Calculated properties

Cs₆Cl₅ [C2/m]; r2SCAN+rVV10; avg. Bader charge (Cs): 0.79 e; avg. Bader charge (Cl): -0.87 e
Au₃Cd₅ [I4/mcm]; r²SCAN; avg. Bader charge (Au): -0.73 e; avg. Bader charge (Cd): 0.44 e
Fe₇Al₂ [P3̄m1]; r²SCAN; avg. Bader charge (Fe): -0.41 e; avg. Bader charge (Al): 1.42 e
C10H8Br4N2Pt [Pc]; r2SCAN+rVV10; avg. Bader charge (N): -1.25 e; avg. Bader charge (H): 0.13 e; avg. Bader charge (Pt): 0.91 e; avg. Bader charge (C): 0.20 e; avg. Bader charge (Br): -0.36 e
YFeAl₄ [Pmma]; r²SCAN; avg. Bader charge (Y): 1.52 e; avg. Bader charge (Fe): -4.19 e; avg. Bader charge (Al): 0.67 e
Ca₄Ag₂Ga [R3̄m]; r²SCAN; avg. Bader charge (Ca): 1.29 e; avg. Bader charge (Ag): -1.80 e; avg. Bader charge (Ga): -1.58 e
KTaBr6 [F-43m]; r2SCAN+rVV10; avg. Bader charge (K): 0.89 e; avg. Bader charge (Ta): 2.33 e; avg. Bader charge (Br): -0.54 e
Ca₆P₂NBr₃ [C2/m]; r2SCAN+rVV10; avg. Bader charge (Ca): 1.45 e; avg. Bader charge (P): -2.02 e; avg. Bader charge (N): -2.06 e; avg. Bader charge (Br): -0.87 e
Ag2TiSiO5 [P4/nmm]; r²SCAN; avg. Bader charge (Ag): 0.69 e; avg. Bader charge (Ti): 2.28 e; avg. Bader charge (Si): 3.32 e; avg. Bader charge (O): -1.40 e
cubic Laves phase PuAl₂; r²SCAN; avg. Bader charge (Pu): 0.79 e; avg. Bader charge (Al): -0.39 e
MgTiV(PO4)3 [Cc]; r2SCAN+U; avg. Bader charge (Mg): 1.80 e; avg. Bader charge (Ti): 2.47 e; avg. Bader charge (V): 2.08 e; avg. Bader charge (P): 3.91 e; avg. Bader charge (O): -1.51 e
Ti₄W₂Ge₅ [Ibam]; r²SCAN; avg. Bader charge (Ti): 1.25 e; avg. Bader charge (W): 0.15 e; avg. Bader charge (Ge): -1.06 e
Hf₂ZnGe₄ [Cmcm]; r²SCAN; avg. Bader charge (Hf): 1.53 e; avg. Bader charge (Zn): 0.06 e; avg. Bader charge (Ge): -0.78 e
ZnGa₅Al₄ [C2/m]; r²SCAN; avg. Bader charge (Zn): -0.48 e; avg. Bader charge (Ga): -0.42 e; avg. Bader charge (Al): 0.64 e
Sc₃Pd₁₂Sn [P4/mmm]; r²SCAN; avg. Bader charge (Sc): 1.67 e; avg. Bader charge (Pd): -0.49 e; avg. Bader charge (Sn): 0.88 e
ScTaRu2 [P4/mmm]; r²SCAN; avg. Bader charge (Sc): 1.53 e; avg. Bader charge (Ta): 1.31 e; avg. Bader charge (Ru): -1.42 e
HfTaGe [Pnma]; r²SCAN; avg. Bader charge (Hf): 1.37 e; avg. Bader charge (Ta): 0.25 e; avg. Bader charge (Ge): -1.63 e
Y7RuBr12 [R-3]; r2SCAN+rVV10; avg. Bader charge (Y): 1.77 e; avg. Bader charge (Ru): -3.11 e; avg. Bader charge (Br): -0.77 e
HfFeAl₄ [Pmma]; r²SCAN; avg. Bader charge (Hf): 1.27 e; avg. Bader charge (Fe): -4.59 e; avg. Bader charge (Al): 0.83 e
Hf₂Pt₃Ag [P4mm]; r²SCAN; avg. Bader charge (Hf): 1.90 e; avg. Bader charge (Pt): -1.14 e; avg. Bader charge (Ag): -0.37 e
Ag₅OF₅ [C2/m]; r²SCAN; avg. Bader charge (Ag): 0.91 e; avg. Bader charge (O): -0.90 e; avg. Bader charge (F): -0.73 e
La₂MnNi₉ [Cmmm]; r²SCAN; avg. Bader charge (La): 1.42 e; avg. Bader charge (Mn): 0.42 e; avg. Bader charge (Ni): -0.36 e
Nb2Ni3Pt3 [R32]; r²SCAN; avg. Bader charge (Nb): 1.48 e; avg. Bader charge (Ni): -0.16 e; avg. Bader charge (Pt): -0.83 e
Sc3Mg7 [C2/m]; r²SCAN; avg. Bader charge (Sc): 0.83 e; avg. Bader charge (Mg): -0.36 e
CuInGa₄Te₈ [P4̄2m]; r2SCAN+rVV10; avg. Bader charge (Cu): 0.20 e; avg. Bader charge (In): 0.78 e; avg. Bader charge (Ga): 0.67 e; avg. Bader charge (Te): -0.46 e
MgTaNi₁₄ [P4/mmm]; r²SCAN; avg. Bader charge (Mg): 1.60 e; avg. Bader charge (Ta): 1.29 e; avg. Bader charge (Ni): -0.21 e
BaPt₅ [P6/mmm]; r²SCAN; avg. Bader charge (Ba): 1.36 e; avg. Bader charge (Pt): -0.27 e
Ca2IrAl [R3m]; r2SCAN+rVV10; avg. Bader charge (Ca): 1.11 e; avg. Bader charge (Ir): -3.67 e; avg. Bader charge (Al): 1.45 e
CeEu3O6 [R-3]; r²SCAN; avg. Bader charge (Ce): 2.30 e; avg. Bader charge (Eu): 1.93 e; avg. Bader charge (O): -1.35 e
BaRhSn₂ [Cmcm]; r²SCAN; avg. Bader charge (Ba): 1.23 e; avg. Bader charge (Rh): -1.02 e; avg. Bader charge (Sn): -0.10 e
LiNiU₂S₅ [Cmc2₁]; r²SCAN; avg. Bader charge (Li): 0.90 e; avg. Bader charge (Ni): 0.53 e; avg. Bader charge (U): 2.04 e; avg. Bader charge (S): -1.10 e
C10H14MnO9 [P-1]; r2SCAN+rVV10; avg. Bader charge (Mn): 1.60 e; avg. Bader charge (H): 0.31 e; avg. Bader charge (C): 0.54 e; avg. Bader charge (O): -1.26 e